| crystal | system | method | remark | change in band position relative to the Fermi level in cation plane 7 on introducing the defect [eV] | change in band position relative to the Fermi level in cation plane 8 on introducing the defect [eV] |
|---|---|---|---|---|---|
| parallel-plate capacitor of wurtzite-type Al0.67Sc0.33N(0001) with both Pt(111) plates grounded | 8 cation planes thick, ordered alloy with zigzag chains of the rarer cation, fcc Pt strained to fit the film, abrupt single-domain model, polarized from bottom to top, with one added H atom in the top electrode, one per 55 Å², neutral cell, planes counted from the interface that the polarization points away from | r2SCAN+rVV10 | not checked against measurements | -0.13 | -0.08 |